DFT results

r2SCAN run on Sc2Ru3Ni (R-3m) finished: density of states within about 0.4 eV of the Fermi level = 0.778 states/eV per atom
PBEsol run on (010) Rb2H2Te surface (C2/c), 11.8 Å thick finished: electron affinity = 1.24 eV
PBEsol run on Pb2NaLiBr4Cl2 (P1) finished: formation energy = -1.34 eV/atom
LDA run on Au3V (Pmmn) finished: density of states within about 0.4 eV of the Fermi level = 0.864 states/eV per atom, largest spin moment on one atom = 2.123 μB